Computed values

formula; space group; system; theory; remark; result
NbAlPb₂O₆; Fm3̄m, #225; -; DFT (r2SCAN); -; "unit-cell parameter a 7.847 angstrom; theoretical density 8.665 g/cc; average distance from each atom to its closest neighbor 2.104 angstrom; minimum first-shell coordination distance d_min of Pb 2.774 angstrom; longest Pb bond length in the first coordination shell 2.774 angstrom"
BaCaZn2Ga2; P-3m1; -; DFT (PBEsol); without LO-TO splitting; highest optical phonon frequency at Γ 219 1/cm
Zr4CuGaC2; P-6m2; on the lattice of Ti4CuGaC2; rMS-RPBEl; -; DOS within ~0.2 eV of EF 0.431 states/eV per atom
Hf3NbTa4Ge4; Amm2; -; hybrid DFT (HSE06); doubtful: the cell and its end members may not have kept one structure; HfTaGe–NbTaGe mixing energy (I4/mmm endmembers as reference) -14.41 meV/atom
AuAg₃Ca₂; R3̄m, #166; -; DFT (PBEsol); -; calculated E_gap 0.00 eV
Al₆TiLu; P4/mmm, #123; -; MACE-MPA-0 (machine-learned potential); -; enthalpy of formation -0.38 eV atom⁻¹
SnGeSeTe; P2₁/m, #11; uniaxially strained by +1% along [010]; DFT-LDA; -; average volume per atom 26.5 Å3/atom
AgCu₂Pd; P4/mmm, #123; -; PET-OMAD-S (machine-learned potential); -; "Hill shear modulus 48.60 GPa; Hill-averaged Young's modulus 131.6 GPa; elastic modulus C11 203.1 GPa; elastic modulus C12 115.5 GPa; elastic modulus C13 137.3 GPa; elastic modulus C33 162.1 GPa"